Calculated properties

1. Ca4Bi2O [I4/mmm]: DFT-PBEsol shear modulus (Hill average) 31.33 GPa, Young's modulus (Hill average) 77.54 GPa, elastic constant C11 100.6 GPa, elastic constant C12 25.37 GPa, elastic constant C13 26.30 GPa
2. InGa2B2P5 [R3m]: DFT-PBEsol shear modulus (Hill average) 53.07 GPa, Young's modulus (Hill average) 134.1 GPa, elastic constant C11 150.0 GPa, elastic constant C12 56.82 GPa, elastic constant C13 52.63 GPa, elastic constant C33 240.4 GPa
3. BiInS₅Sr₂ [Cmc2₁]: PET-OMat-S+D3(BJ) (machine-learned potential) shear modulus (Hill average) 24.52 GPa, Young's modulus (Hill average) 62.66 GPa, highest zone-centre vibration of the computed cell 351.8 cm⁻¹, Poisson's ratio (Hill average) 0.278, longitudinal speed of sound in a polycrystal 4.012 km/s, transverse speed of sound in a polycrystal 2.225 km/s
4. Sr2LuAsO6 [Fm-3m]: MACE-MPA-0 (machine-learned potential) shear modulus (Hill average) 86.83 GPa, Young's modulus (Hill average) 217.4 GPa, elastic constant C11 292.2 GPa, elastic constant C12 72.83 GPa, elastic constant C44 74.24 GPa, highest zone-centre vibration of the computed cell 767.2 cm⁻¹
5. NbO₁₀Sb₂Ta [Amm2]: SevenNet-0 (machine-learned potential) shear modulus (Hill average) 27.93 GPa, Young's modulus (Hill average) 73.68 GPa, Poisson's ratio (Hill average) 0.319, longitudinal speed of sound in a polycrystal 4.793 km/s, transverse speed of sound in a polycrystal 2.470 km/s, elastic Debye temperature 316.8 K
6. AlAsGa₅N₅ [P3m1]: PET-MAD-S 1.6 (machine-learned potential) shear modulus (Hill average) 75.81 GPa, Young's modulus (Hill average) 194.9 GPa, elastic constant C11 243.3 GPa, elastic constant C12 107.5 GPa, elastic constant C13 87.46 GPa, elastic constant C33 314.3 GPa
7. CGe₃O₈ [C2]: SevenNet-0 (machine-learned potential) shear modulus (Hill average) 17.03 GPa, Young's modulus (Hill average) 44.89 GPa, Poisson's ratio (Hill average) 0.318, longitudinal speed of sound in a polycrystal 4.517 km/s, transverse speed of sound in a polycrystal 2.332 km/s, elastic Debye temperature 309.7 K
8. B₄Pt₃Rh [C222]: PET-OMat-S (machine-learned potential) (remark: doubtful: the cell is unstable against strain in DFT) shear modulus (Hill average) 43.03 GPa, Young's modulus (Hill average) 119.6 GPa, Poisson's ratio (Hill average) 0.390, longitudinal speed of sound in a polycrystal 4.638 km/s, transverse speed of sound in a polycrystal 1.973 km/s, elastic Debye temperature 277.3 K
9. AlBiCdS [R3m]: DFT-PBEsol shear modulus (Hill average) 19.00 GPa, Young's modulus (Hill average) 50.36 GPa, elastic constant C11 78.05 GPa, elastic constant C12 35.22 GPa, elastic constant C13 29.39 GPa, elastic constant C33 88.00 GPa
10. AgAlS₄Si [I-4]: PET-MAD-S 1.6+D3(BJ) (machine-learned potential) shear modulus (Hill average) 22.30 GPa, Young's modulus (Hill average) 57.22 GPa, elastic constant C11 64.34 GPa, elastic constant C12 26.48 GPa, elastic constant C13 38.11 GPa, elastic constant C33 62.24 GPa
11. Ag₂HgSiTe₄ [I-42m]: DFT-r2SCAN shear modulus (Hill average) 14.47 GPa, Young's modulus (Hill average) 39.17 GPa, elastic constant C11 56.79 GPa, elastic constant C12 37.50 GPa, elastic constant C13 39.04 GPa, elastic constant C33 55.71 GPa
12. CaO₂Sn₂Sr₅ [I4/mmm]: vdW-DF2 shear modulus (Hill average) 34.46 GPa, Young's modulus (Hill average) 81.95 GPa, highest zone-centre vibration of the computed cell 313.4 cm⁻¹, energy of mixing from Ca3SnO and Sr3SnO in the Pm-3m structure 11.40 meV/atom, Poisson's ratio (Hill average) 0.189, longitudinal speed of sound in a polycrystal 4.508 km/s